Calculated properties

AM05 run on hexagonal Nb1 Re1 Si1(10-10) (P-62m), 11.9 Å slab finished: electronic density of states near the Fermi level (within about 0.2 eV) = 0.524 states/eV per atom
GGA-PBEsol run on orthorhombic Hf2 Ni3 Si4(110) (Cmce), 7.2 Å slab finished: electronic density of states near the Fermi level (within about 0.2 eV) = 0.487 states/eV per atom
PBE+D3(BJ) run on rhombohedral Se1 Te1 Zr1 (R3m) (remark: doubtful) finished: electronic density of states near the Fermi level (within about 0.2 eV) = 0.291 states/eV per atom
DFT-LDA run on monoclinic As3 F3 Ni2 P2 (Cm) (remark: doubtful) finished: electronic density of states near the Fermi level (within about 0.2 eV) = 0.254 states/eV per atom